Calculations on a neutral Zn vacancy in Pt2NiZn [P4/mmm] (32-atom cell, from the pure elements) with MS1 (remark: doubtful: it includes the strain energy of another functional's geometry) yield a formation energy of 1.34 eV.
With hybrid DFT (HSE06), we obtain for the V_Si^0 defect (site 3 of 3) in a sheet of silicon arsenide (SiAs) (supercell size: 36 atoms, chemical potential limit: As-rich) (remark: doubtful: it includes the strain energy of another functional's geometry) a formation energy of 2.14 eV.